Calculated properties

a freestanding ZrO2 membrane with (101) faces and 8 cation layers, derived from the polar oIII polymorph (Pca2_1) (polar c axis, 1×2 supercell, 3 F⁻ adsorbed on the positive surface and as many O replaced by F on the negative surface per 74 Å² cell) was studied in r²SCAN+rVV10 (remark: not checked against measurements), where its mean bond length of F bound to 1 cation (at the polarization's negative face) equals 1.93 Å, its mean Bader charge of F bound to 1 cation (at the polarization's negative face) equals -0.72 e, its ⟨M–F⟩ bond length of 2-coordinated F at the negative polar (P⁻) termination equals 2.20 angstrom, its mean QTAIM charge of F coordinated by 2 cations at the negative-polarization surface equals -0.79 e, its ⟨M–O⟩ bond length of 2-coordinated O at the negative polar (P⁻) termination equals 2.00 angstrom and its mean QTAIM charge of O coordinated by 2 cations at the negative-polarization surface equals -1.26 e.

A surface Hf atom (bonded to 6 O, and to O of the adsorbate; 1.8 Å below the adsorbate-free surface's top heavy atom; one of 2 alike) beside reacted CF3COOH (split into C2F3O2 (on Hf) and H (on O)) on hydroxylated monoclinic HfO2(-111) surface (2.3 terminal OH/nm², 2.3 bridging OH/nm²) (coverage 0.76 × 10¹⁴ cm⁻²) was studied in PBEsol ΔSCF on r²SCAN+rVV10 geometries (remark: its lab check passed, but had no case like this; other products may be lower; less sure for a transition metal in a compound), where its Hf 4f7/2 binding energy shift relative to the substrate peak equals 0.14 eV.

The reaction O-H* + AlH3(NMe3) → O-AlH2(NMe3)* + H2 (AlH3(NMe3) = trihydrido(trimethylamine)aluminium) on methylated amorphous SiO2 with 2.8 × 10¹⁴ Si-CH3/cm² and 1.4 × 10¹⁴ OH/cm² (SiOCH model) (supercell area of 1.45 nm²) was studied in r²SCAN+rVV10 (remark: one patch of a glass that a learned potential made; the slab may have a lower form), where its d_Al-O (new bond, product state) equals 1.74 angstrom.

one H atom captured in an O vacancy in a-InGaZnO_x (In:Ga:Zn = 2:3:1) (mean over sites, Fermi level at the conduction band minimum, against ½O2 and ½H2) was studied in HSE06 (relaxed in HSE06) (remark: a learned potential made the glass; not checked against measurements; some of its traps are shallow in r2SCAN, and may ionise in a larger cell), where its E_form, charge state -1 equals 4.41 eV.

Within transition-state theory with Eckart tunneling on ωB97M-V//ωB97X-D3(BJ), the gas-phase silylation NbCl5 + SiHCl3 → Nb(SiCl3)Cl4 + HCl (remark: not checked against measurements) is found to have a log10(k_∞/k_coll) at 100 °C of -24.6, a log10(k_∞/k_coll) at 200 °C of -20.6, a log10(k_∞/k_coll) at 300 °C of -18.0 and a log10(k_∞/k_coll) at 400 °C of -16.1.

Within HSE06 on r²SCAN geometries, an O atom (bonded to 2 In and 1 Zn at 1.92 to 2.12 Å) in a-In–Ga–Zn–O with cation ratio In:Ga:Zn = 5:1:6 (quenched, defect-free, sample ID 3) (remark: such values missed their lab check; a learned potential made the glass) is found to have a ¹⁷O quadrupole coupling C_Q (eQV_zz/h) of -5.84 MHz.

Within PBEsol on HSE06 geometries, substitutional Ni (NiSi) in elemental silicon-I (charge -1, spin 1/2, about Cs symmetry, nucleus: Ni with 4 Si at 2.23 to 2.27 Å, part of the defect and with the most spin) (remark: transition-metal guests' couplings missed their lab check; not the lowest state that a search found; the ground state is unsure; much of the isotropic part may be the PAW potential's error; the orbital term is left out, and may be large) is found to have a ⁶¹Ni isotropic hyperfine coupling constant a_iso of 6.17 MHz.

Within PBE0-D3(BJ)/SMD//B3LYP-D4 with no outer waters and a literature proton hydration energy, the reaction [WO(O2)2(H2O)2](aq) ⇌ [WO(O2)2(OH)(H2O)]⁻(aq) + H⁺(aq) (ligand, in any protonation state: peroxide) (remark: the same calculation in ωB97M-V/SMD missed its lab check; the method's mean absolute error on like measurements is 4.1 log units) is found to have a −log K_a at 25 °C of -2.7.

Within r2SCAN, the Si adatom on IrSi(011) (MnP prototype, Si-terminated) (unreconstructed, termination with the lowest surface energy) (remark: not checked against measurements; the perfect crystal would probably distort at 0 K; the crystal distorts easily, so it may depend on the cell) is found to have a jump attempt frequency along [100] in Vineyard's harmonic transition state theory of 1.5 THz and an absolute value of the imaginary vibrational frequency at the transition state, along [100] of 3.1 THz.

Within optB88-vdW//rev-vdW-DF2, the dissociation of Ru(CH2C(CH)CH2)* into Ru* and CH2C(CH)CH2* on Al-terminated RuAl(100) (remark: this method puts whole depositions too far uphill) is found to have a surface reaction energy ΔE, each adsorbate in its own cell of 0.00 eV.

Mo(100) with one Mo atom 3.0 Å below the surface replaced by Pt was studied in RPBE on rescaled rev-vdW-DF2 geometries (remark: the same calculation in rev-vdW-DF2 missed its lab check on pure metals), where its Pt_Mo defect formation energy with chemical potentials from solid Pt and solid Mo equals 0.40 eV and its solute segregation energy (zero at the corresponding site 4.6 Å deep, negative where this site is more stable) equals 0.21 eV.

An O atom (bonded to 3 Ga at 1.81 to 1.90 Å) in amorphous Ga-Zn oxide (Ga:Zn = 2:1) (defect-free, quenched sample 1) was studied in HSE06 on r²SCAN geometries (remark: such values missed their lab check; a learned potential made the glass), where its ¹⁷O quadrupole coupling C_Q (eQV_zz/h) equals 6.17 MHz.

Within PBEsol, ZrO2 (polar orthorhombic Pca2₁) doped with Ga on 6.25% of the cation sublattice and charge-balanced by vacancies on 1.56% of O sites (film orientation (001), biaxial strain +2%, alloy model: one Zr30Ga2O63 SQS, domain state: single, tensor axes: 1 = long axis, 3 = P direction from the fluorite reference) (remark: not checked against measurements) is found to have an out-of-plane d33,f of a substrate-clamped film of -5.46 pm/V.

Within DD-PBE0 on HSE06 geometries, B on Ga's site next to B on Ga's site in wurtzite GaN (P63mc) (charge +1, spin 1/2, about C1 symmetry, nucleus: B with 4 N at 1.60 to 1.66 Å, part of the defect, 1.6 Å from the atom with the most spin) is found to have an isotropic ¹¹B hyperfine coupling constant of -21.6 MHz, an A_dip(¹¹B) (A∥ = A_iso + 2A_dip) of 2.69 MHz, a C_Q(¹¹B) of -0.26 MHz and an integrated spin magnetization in the atom's Voronoi volume of -0.011 electrons.

Within r²SCAN-D4//ωB97X-D3(BJ), the gas-phase dissociative ionization e⁻ + Ir(Me-amd) → Ir + Me-amd⁺ (rearranged) + 2 e⁻ (Me-amd: N,N'-dimethylacetamidinato) (remark: not checked against measurements; includes a large, rough spin-orbit shift) is found to have a thermodynamic energy threshold E_thr at 0 K of 11.28 eV.

CHC(ads) → C2(ads) + H(ads) on Al3Sc(111) with mixed Al/Sc termination was studied in harmonic transition-state theory on r²SCAN+rVV10//rev-vdW-DF2 (remark: the same calculation in rev-vdW-DF2 missed its lab check on barriers; the surface itself rearranges), where its 200 °C forward rate constant, log10(k/s⁻¹) equals 3.7, its 300 °C forward rate constant, log10(k/s⁻¹) equals 5.4, its 400 °C forward rate constant, log10(k/s⁻¹) equals 6.5 and its log10 of the reverse rate coefficient in s⁻¹ per surface site at 300 °C, for unit coverages of the reacting species equals 2.8.

A Ga atom (bonded to 4 O; to 5 O without the defect; 3.80 Å from the defect) at an O vacancy (charge +2; the missing O was bonded to 3 Ga; nearest metals Ga at 2.1 Å, Ga at 2.4 Å, Ga at 3.0 Å, Ga at 3.2 Å and Ga at 3.5 Å) in amorphous Ga2O3 was studied in r2SCAN (remark: such values missed their lab check; a learned potential made the glass; the structure isn't a minimum in HSE06; includes a lasting rearrangement of the glass), where its ⁷¹Ga quadrupolar coupling constant C_Q equals 24.3 MHz and its asymmetry η_Q of the quadrupole coupling tensor equals 0.53.

Within transition-state theory on rev-vdW-DF2//r²SCAN+rVV10, the reaction Ru(EtCp)(NC4H4) → RuC11H13N(H)* (in which the surface's O-H bond parts, with what it took from the surface in brackets; Ru(EtCp)(NC4H4) = (ethylcyclopentadienyl)(pyrrolyl)ruthenium) on amorphous MoO3 with 4.1 OH per nm² (a model of molybdenum's native oxide) (1.46 nm² cell, gas at 10 Pa) (remark: this method missed its lab check on sticking probabilities; a higher saddle may lie on the way; no saddle was found; one patch of a glass that a learned potential made; the product can fall back, so it assumes a further step that takes 1 s) is found to have a base-10 logarithm of the per-site net rate in s⁻¹ at 150 °C, assuming no competing reactions of 3.9, a base-10 logarithm of the per-site net rate in s⁻¹ at 250 °C, assuming no competing reactions of 0.5, a base-10 logarithm of the per-site net rate in s⁻¹ at 350 °C, assuming no competing reactions of -1.9 and a base-10 logarithm of the per-site net rate in s⁻¹ at 450 °C, assuming no competing reactions of -3.7.

the transition state for CH3CH2SH + Si(OCH3)(OSiH3)3 → CH3OH + Si(OSiH3)3(SCH2CH3) in the gas phase (singlet path; second reactant: a molecular model of a methoxy group; surface modeled: silica) was studied in ωB97X-D3(BJ), where its length of the developing silicon–sulfur bond equals 2.46 angstrom and its Mayer bond order of the forming Si-S bond equals 0.69.

the gas-phase dissociative electron attachment e⁻ + Mo(PMe3) → Mo⁻ + PMe3 was studied in ωB97M-V//ωB97X-D3(BJ) (remark: not checked against measurements; a ground state's spin is unsure), where its thermodynamic energy threshold E_thr at 0 K equals -0.23 eV.

Within PBE0-D3(BJ)//ωB97X-D3(BJ), the gas-phase dissociative ionization e⁻ + SiHMeCl → SiMeCl⁺ + H + 2 e⁻ (remark: not checked against measurements) is found to have a thermodynamic energy threshold E_thr at 0 K of 10.91 eV.

Within rev-vdW-DF2, Zn in place of one Ti atom 4.7 Å below the Si-terminated C54-TiSi2(111) surface (axes a < b < c) (remark: the clean surface is partly reconstructed) is found to have a vertical position of Zn above the clean surface's outermost atoms of -4.86 angstrom, a shift of Zn from its lattice site of 0.19 angstrom, a closest zinc–silicon contact distance of 2.51 angstrom, a QTAIM charge of Zn of 0.18 e and a Δr_max (host atoms) of 0.17 angstrom.

the gas-phase dissociation GaH(NEtMe) → GaH + NEtMe was studied in CCSD(T)//ωB97X-D3(BJ) (remark: not checked against measurements), where its bond dissociation energy D_0 equals 1.67 eV.

The added Zr atom (originally bonded to 6 F) carrying 3 Cl (the surface has 3 F fewer) on β-ZrF4(100) with one added ZrF4 unit (1.54 nm² cell) was studied in r²SCAN+rVV10, where its Bader partial charge on the zirconium atom equals 2.62 e, its total net charge on the ligands (Bader) equals -1.77 e, its Δz of the Zr atom (positive outward) equals 0.18 angstrom, its length of the shortest bond between Zr and a surface atom equals 2.06 angstrom and its number of bonds still linking the Zr atom to the surface equals 3.